First-principles data

1. Cs2AuO2 (I4/mmm): r2SCAN+rVV10 quadrupole coupling size (Au) 818 MHz, highest NQR line (Au) 436 MHz, field gradient Vzz (O) -11.2 ×10²¹ V/m², field gradient's asymmetry (O) 0.12, quadrupole coupling size (O) 6.91 MHz, highest NQR line (O) 2.07 MHz
2. BaAu2SiTe4 (I222): r2SCAN+rVV10 quadrupole coupling size (Au) 474 MHz, highest NQR line (Au) 238 MHz